- bare Ru(0001) surface relative to amorphous SiO2 with 4.1 OH nm⁻², initial uptake of (1-ethyl-1,4-cyclohexadiene)(ethylbenzene)ruthenium with no inhibitor, precursor partial pressure 10 Pa: transition-state theory on optB88-vdW//r2SCAN+rVV10 (no better than guessing on published processes) (remark: r2SCAN+rVV10 missed its lab check on sticking probabilities; first steps on ideal surfaces, not a film's selectivity; one patch of a glass that a learned potential made; the limits are for a further step that takes 1 s or no time; the reference surface relaxed to a lower form; the slab has a lower form; this approach missed its lab check on selectivity; uptake on Ru(0001) may be too high; uptake on SiO2 is rough) log10 uptake-rate ratio, Ru(0001) over SiO2, at 250 °C (lower bound) 0.0, log10 uptake-rate ratio, Ru(0001) over SiO2, at 350 °C (lower bound) 0.0, upper estimate of log10 of the uptake rate on Ru(0001) relative to SiO2 at 250 °C 4.6, upper estimate of log10 of the uptake rate on Ru(0001) relative to SiO2 at 350 °C 5.8